DFT results

Formula, Case, Method, Remark, Result
dissociation of adsorbed MoF6 into adsorbed MoF5 and F on O-precovered Mo(321) (10.8 O atoms per nm²), 1.11 nm² of surface per periodic cell, rev-vdW-DF2, "this method missed its lab check on clean surfaces' barriers; the layer rearranges into a higher form than its reference, and a lower one may exist; it may split as it lands; further bonds break past the saddle", activation barrier relative to the adsorbed reactant 0.26 eV
the reaction NiCp(NO)* → Ni(NO)* + (Cp)* on Ni/Si-terminated NiSi(111) precovered with 2.6 H per nm², 1.16 nm² cell, RPBE//rev-vdW-DF2, DFT didn't follow the whole path, "activation barrier relative to the adsorbed reactant 0.96 eV; saddle-point energy with respect to the gaseous reactant 0.44 eV; transition-state destabilisation relative to the clean surface, both energies referenced to the gas (positive = less stable) 0.24 eV"